With r²SCAN+D3(BJ), we obtain for a (11-20) slab of SrAlSiH (P3m1) (d_slab = 8.4 Å) an ionisation energy of 4.15 eV.

Calculations on a 2D sheet of ordered In0.5Ga0.5Se0.5Te0.5 with HISS (remark: doubtful) yield an ionisation energy of 5.67 eV.

With HISS, we obtain for a (010) slab of BeZnS2 (Cm) (d_slab = 9.0 Å) an ionisation energy of 7.33 eV.

Calculations on a (010) slab of Cu2CdSiS3Se (Cm) (d_slab = 3.9 Å) with r²SCAN+D3(BJ)-ATM yield an ionisation energy of 5.81 eV.